{"compound": "tetragonal HgGa2SiAs4", "space_group": "I-42m, tetragonal", "system": "temperature: 300, grain: 50", "method": "Boltzmann equation in PET-MAD, on a structure that the potential relaxed and DFT didn't", "MLIP-BTE fraction of phonon thermal conductivity arising from intermode tunneling at 300 K [%]": 1.01, "4ph share of the total scattering rate of heat-carrying phonons at 300 K (phonon BTE with an ML potential) [%]": 12.2, "phonon mean free path at which the normalized cumulative κ_L reaches 0.5 (BTE with an MLFF, T = 300 K) [nm]": 84.1, "MLIP lattice thermal conductivity in the a direction at 300 K from the phonon BTE [W/m·K]": 9.25, "bb component of the lattice thermal conductivity tensor at 300 K (BTE with MLIP force constants) [W/m·K]": 9.25, "c-axis lattice thermal conductivity at 300 K from the Boltzmann transport equation with a machine-learned potential [W/m·K]": 7.71}
{"compound": "V2MoSi", "space_group": "P42/mmc", "system": "(212) surface", "method": "r2SCAN", "electron work function [eV]": 4.01}
{"compound": "tetragonal Pt5ZnAs", "space_group": "P4/mmm, tetragonal", "method": "r2SCAN", "lowest intraband plasma frequency over all polarization directions [eV]": 4.23, "highest Drude plasma frequency along any direction [eV]": 4.28, "plasma energy along the a direction [eV]": 4.28, "Drude plasma frequency for E ∥ b [eV]": 4.28, "plasma frequency for light polarized along c [eV]": 4.23, "rms Fermi velocity [10⁵ m/s]": 4.89}
{"compound": "hexagonal LaHg3P3", "space_group": "P63/mmc, hexagonal", "method": "r2SCAN", "volume per atom [A^3/atom]": 24.3}